{"formula": "dissociative electron attachment to gas-phase ReOF4 yielding F⁻ and ReOF3", "xc": "r²SCAN-D4//ωB97X-D3(BJ)", "remark": "not checked against measurements", "Eth (thermochemical, 0 K) [eV]": 1.67}
{"formula": "cleavage of hydrogen from surface-bound SiH3CH2CHCH2, with SiH2CH2CHCH2 and H both staying adsorbed, on CoSi2(111) terminated by silicon", "xc": "RPBE//rev-vdW-DF2", "remark": "the reactant is unbound in this method, so this means little", "barrier height from the adsorbed reactant to the transition state [eV]": 0.77}
{"formula": "van der Waals stack of 4 MoS2 monolayers arranged as AbA/BcB/AbA/BcB", "case": "stacking listed bottom to top, anions in uppercase", "xc": "rev-vdW-DF2 with spin-orbit coupling", "remark": "not checked against measurements", "layer-projected weight of the conduction band minimum (CBM) on layer 1 from the bottom [%]": 15, "layer-projected weight of the conduction band minimum (CBM) on layer 2 from the bottom [%]": 29, "layer-projected weight of the conduction band minimum (CBM) on layer 3 from the bottom [%]": 42, "layer-projected weight of the conduction band minimum (CBM) on layer 4 from the bottom [%]": 14}
{"formula": "Si0.5Ge0.5(100)-(2×1), with one H on each dimer atom, after adsorbing 2.4 HF per nm²", "case": "removal of one surface atom as SiF3(g), periodic surface cell, 1.23 nm² in area", "xc": "RPBE//r²SCAN+rVV10", "remark": "not checked against measurements; a rebuilt layer, which a real surface needn't reach; an upper bound; one random arrangement of the alloy", "energy of removal at the most favourable site found, using surface ligands where any are needed [eV]": 2.55}
{"formula": "rs-AlN with 8.33 cation% Ca and 8.33 cation% Ge", "case": "fully relaxed Al40Ca4Ge4N48 supercell, one special quasi-random structure", "xc": "r²SCAN+rVV10", "remark": "not checked against measurements", "a-axis length [Å]": 4.124}
{"formula": "aqueous cleavage of the Si-H bond of SiH(SiH3)2-H (a cluster model of silicon) by HF with acetic acid", "case": "3 more waters included explicitly, 1 mol dm⁻³ etchant with its components already associated, proceeds associatively", "xc": "B3LYP-D4/C-PCM", "remark": "this method missed its lab check", "Gibbs free energy increase at 25 °C between the two points that define the ωB97M-V barrier [kJ mol⁻¹]": 102.3}
{"formula": "Ge-H scission by F⁻(aq) (SiGe model cluster: GeH(SiH3)(OH)-H)", "case": "3 extra explicit H2O, [etchant] = 1 M, associative pathway", "xc": "ωB97M-V/SMD//B3LYP-D4", "remark": "this method missed its lab check; rough, as its top isn't a saddle; ωB97M-V's barriers for Ge and SiGe are far above those from measured etch rates", "contribution of the gas-phase electronic energy to Δ‡G at T = 25 °C [kJ mol⁻¹]": 36.7, "continuum solvation component of the Gibbs free energy barrier at 25 °C [kJ mol⁻¹]": 55.2, "vibrational zero-point term in the activation Gibbs energy at T = 25 °C [kJ mol⁻¹]": -0.4, "thermal enthalpy term in the activation free energy at 25 °C [kJ mol⁻¹]": -4.1, "entropic barrier −TΔS‡ at 25 °C [kJ mol⁻¹]": 61.3}
{"formula": "parallel bilayer of HfSe2 on ZrSe2 in AbC CaB stacking", "case": "site letters run upward, cations lowercase and anions uppercase, layers constrained to equal in-plane lattice constants", "xc": "rev-vdW-DF2", "remark": "not checked against measurements; sensitive to the choice of valence shells", "bilayer energy minus that of the AbC AbC stacking sequence [meV per unit cell]": 89.80, "vertical distance between the nearest atomic planes of adjacent layers [Å]": 3.598}
{"formula": "In2O3 (space group Ia-3) with 6.25% of the In atoms replaced by Sb (1.9×10²¹ cm⁻³)", "case": "neutral impurity under periodic boundary conditions, site surrounded by 6 O, cell held at the undoped r2SCAN lattice, without spin-orbit coupling", "xc": "LAK on r²SCAN geometries", "remark": "not checked against measurements", "theoretical mean energy of the Sb s level in the gap (above the valence band edge) [eV]": 2.29, "theoretical bottom of the Sb s level in the gap (above the valence band edge) [eV]": 2.08, "theoretical top of the Sb s level in the gap (above the valence band edge) [eV]": 2.43, "filling of the Sb s level in the gap [%]": 100, "share on Sb of the Sb s level in the gap [%]": 31}
{"formula": "m-ZrO2", "case": "Sc_Zr defect, charge -1, atom: O with 2 Zr at 2.03 to 2.12 Å and 1 Sc at 2.07 Å, 2.1 Å from the defect", "xc": "r²SCAN ΔSCF", "remark": "such values missed their lab check", "O 1s core-level shift relative to the same site in the perfect crystal [eV]": -0.47, "O 1s core-level shift with respect to the site-averaged pristine bulk value [eV]": -0.69, "O 1s initial-state CLS vs. the equivalent site in defect-free bulk [eV]": -0.46, "final-state relaxation contribution to the O 1s BE shift from the perfect-lattice value at the same site [eV]": -0.01}
{"formula": "an adlayer of SiH on Ni(111)", "case": "0.85 nm² cell", "xc": "r²SCAN+rVV10//rev-vdW-DF2", "remark": "not checked against measurements; at best metastable in rev-vdW-DF2; lies above a mixture of thinner and denser layers in rev-vdW-DF2", "ΔEf per adsorbate at 16.5 nm^-2 vs. SiH4(g) and H2(g), mean [eV]": -0.51}
{"formula": "Al(C2H5)2Cp adsorbed on Al/Ir-terminated IrAl(110)", "xc": "detailed balance with unit sticking on RPBE//rev-vdW-DF2", "remark": "the same calculation in rev-vdW-DF2 missed its lab check on binding energies", "log10 k_des(200 °C) in s⁻¹": 9.5, "log10 k_des(300 °C) in s⁻¹": 11.5, "log10 k_des(400 °C) in s⁻¹": 13.0}
{"formula": "cubic Li2AuIn", "sg": "No. 216", "xc": "r²SCAN", "remark": "not checked against measurements", "Drude plasma frequency squared, (ħω_p,D)² [eV²]": 57.4}
{"formula": "alpha-quartz SiO2", "sg": "No. 154", "case": "Vac_O defect, M_tot = 0 μ_B at q = +2, M_tot = 1 μ_B at q = +1", "xc": "HISS", "remark": "one charge is never the lowest (negative U); the carrier changes its orbital on the way; one vibration describes it poorly; such barriers missed their lab check, and real ones can be far lower", "electron capture barrier from Marcus theory (initial charge state +2) [eV]": 0.45, "classical activation energy for hole capture at charge +1, from the CC diagram [eV]": 0.44, "Marcus barrier for hole capture in charge state +1 [eV]": 0.15}
{"formula": "amorphous TiO2 surface with an OH density of 4.1 nm⁻²", "case": "bis(ethylcyclopentadienyl)ruthenium adsorbed on a full inhibitor layer of trimethoxy(propyl)silane (bound by Si(nPr)(OMe)3 + H* → SiC5H13O2* + CH4O; 2.0 per nm²), less one molecule per cell,, 1.46 nm² of surface per supercell", "xc": "r²SCAN+rVV10", "remark": "not checked against measurements; one patch of a glass that a learned potential made", "energy of molecular adsorption, with negative values meaning bound [eV]": -0.94}
{"formula": "beta-Si3N4", "sg": "No. 176", "case": "Ge_N defect, 3-fold Si-coordinated N site, mean distance 1.73 Å, total magnetic moment 1 μB for q = +2 and 0 μB for q = +1", "xc": "r²SCAN", "remark": "one charge is never the lowest (negative U); one charge would lose its carrier to a band; such energies were too low in their lab check", "vertical photoluminescence energy for electron capture at charge +2 [eV]": 4.41, "vertical excitation energy from the VBM to the defect level, initial charge state +2 [eV]": 0.58}